[LDA] orthorhombic Hf1 O6 Sr2 Ti1 in Amm2, (001) biaxial strain, ε = +1.5% (remark: doubtful): hole mass (harmonic mean over directions) = 1.472 m_e